| Formula | Symmetry | System | Method | Volume [Å³ per atom] |
|---|---|---|---|---|
| Cu2InGaSe4 | I-4 | -1% uniaxial strain along [110] | r2SCAN meta-GGA | 23.1 |